Calculated properties

compound & symmetry & system & theory & remark & result \\
\hline
CoRu & Cmcm & (001) surface, 5.9 Å film & DFT-PBEsol & - & computed Eg 0.00 eV \\
(100)-oriented ordered Ga0.2Al0.8P surface & I-4, #82 & 8.6 Å thin film & DFT-PBE & doubtful: it includes the strain energy of another functional's geometry & surface energy per unit area 1.45 J m-2 \\
YKC4 & C2/m, #12 & - & DFT-PBE & - & frequency of the lowest Γ-point optical mode (negative values denote imaginary frequencies) 96.90 cm^-1 \\
Sn4P3 & R-3m, #166 & - & DFT-PBE & doubtful & near-Fermi-level density of states (DOS, window half-width ≈ 0.4 eV) 0.311 states/eV per atom \\
(11-20)-oriented Zr2Hf2C3N surface & R-3m, #166 & 4.9 Å thin film & DFT-PBEsol & - & mean NN distance 2.234 angstrom; height difference between the highest and lowest nuclei in the film 3.241 angstrom; shortest interatomic distance d_min 2.192 angstrom \\
PdK2Br3Cl & Amm2, #38 & - & DFT-PBEsol & doubtful & low-frequency dielectric constant 5.6 \\
Mn3Ni6InGa2 & P-3m1 & (10-10) surface, 10.8 Å film & DFT-r2SCAN & - & magnetic moment 1.21 μB/atom \\
Ru2SrBaO6 & Amm2, #38 & neutral O self-interstitial, 30-atom simulation cell, with respect to the elemental phases & DFT (LDA) & doubtful: it includes the strain energy of another functional's geometry & formation enthalpy 0.49 eV \\
(110)-oriented B1 ScN surface & - & 11.1 Å thin film & AM05 & - & workfunction 2.67 eV \\
ordered Mo0.75W0.25Se3 & P4, #75 & - & PBE+D3(BJ) & - & volumetric mass density 5.387 g/cc; mean NN distance 2.351 angstrom; lattice parameter along the a axis 6.186 angstrom; unit-cell edge length c 11.43 angstrom; average distance between W and its 5 nearest neighbours 2.415 angstrom; average distance between Mo and its 5 nearest neighbours 2.418 angstrom \\
HfZrCaBaO6 & F-43m, #216 & - & PET-MAD-S 1.6 (machine-learned potential) & - & volume per atom 14.2 Å³/atom \\
PbSe & - & (110) film, about 13 Å thick & HSE06@PBE & - & computed Eg 1.37 eV \\
marcasite-type FeSe2 & - & neutral Se antisite on the Fe site, 24-site supercell & PBEsol+U & - & total magnetic moment per cell 16 μB; highest spin magnetic moment among all atomic sites 2.550 μB \\
Fe3Mn & Pm-3m, #221 & - & DFT-r2SCAN & doubtful & near-Fermi-level density of states (DOS, window half-width ≈ 0.4 eV) 1.532 states/eV per atom; GH 160.6 GPa; E_Hill 411.8 GPa; Poisson's ratio (Voigt–Reuss–Hill average) 0.282; longitudinal sound velocity vl (polycrystalline) 7.578 km s⁻¹; polycrystalline transverse sound velocity 4.176 km s⁻¹ \\
Ge3SSeTe & P3m1 & - & rev-vdW-DF2 & - & E_form -0.22 eV atom⁻¹ \\
Al2O3 & R-3, #148 & neutral missing Al atom (site 3 of 3), 40-site supercell & DFT-r2SCAN & - & total magnetic moment per cell 3 μB; highest spin magnetic moment among all atomic sites 0.576 μB \\
(010)-oriented Zn2MgSeTe2 surface & Imm2, #44 & 4.3 Å thin film & HSE06@PBE & - & computed min. direct gap 2.620 eV \\
ordered ZnS0.5Se0.5 & Pmc2_1, #26 & - & DFT-PBE & - & lattice parameter along the a axis 3.949 angstrom; b lattice parameter 6.839 angstrom; unit-cell edge length c 6.476 angstrom; volumetric mass density 4.591 g/cc; mean NN distance 2.393 angstrom; shortest interatomic distance d_min 2.363 angstrom \\
ZrLaBr2 & R3m, #160 & 2D sheet, number of layers: 1 & PBE+D3(BJ) & - & near-Fermi-level density of states (DOS, window half-width ≈ 0.2 eV) 1.147 states/eV per atom \\
AlGa3In2N6 & P3m1, #156 & Pb atom occupying an In lattice site (site 2 of 2), on 1 of 8 sublattice sites & HSEsol & doubtful & total magnetic moment per cell 0.500 μB; highest spin magnetic moment among all atomic sites 0.143 μB \\
TaNbN2 & P-6m2 & (11-20) surface, 8.9 Å film & DFT-PBE & - & workfunction 3.98 eV \\
SnPbSeS & - & 2D sheet & PW91 & - & computed Eg 1.13 eV \\
Cr2SbBr2I & Pmm2, #25 & 2D sheet, 2 ML & rev-vdW-DF2 & - & computed Eg 0.00 eV \\
(11-20)-oriented VNbN2 surface & P3m1, #156 & 6.1 Å thin film & DFT-PBEsol & - & ionization potential (IP) 4.26 eV \\
MoSeTe & P6_3mc, #186 & - & TPSS & - & hole conductivity effective mass (directional harmonic mean) 1.135 m_0 \\
ordered Mg0.2Zn0.8O & Cm, #8 & - & DFT-r2SCAN & - & E_form -1.91 eV atom⁻¹ \\
Ti5HfC3N3 & Pm, #6 & neutral N antisite on the C site (site 2 of 3), 24-site supercell & DFT-PBEsol & - & near-Fermi-level density of states (DOS, window half-width ≈ 0.4 eV) 0.334 states/eV per atom \\
(100)-oriented Sc2S2Se surface & I-4m2, #119 & 7.5 Å thin film & DFT (LDA) & - & surface energy per unit area 0.58 J m-2 \\
(001)-oriented tetragonal scheelite VBiO4 surface & - & 11.8 Å thin film & DFT-PBE & - & surface energy per unit area 0.27 J m-2 \\
zinc-blende CdSe & F-43m & (110) surface, 6.5 Å film & PET-OMat-S (machine-learned potential) & - & surface energy per unit area 0.29 J m-2 \\
(001)-oriented triclinic RuP4 surface & - & 18.8 Å thin film & HSE06@PBE & - & ionization potential (IP) 5.50 eV \\
Ba2PCl & R-3m, #166 & - & HSE06@PBE & - & computed Eg 1.93 eV \\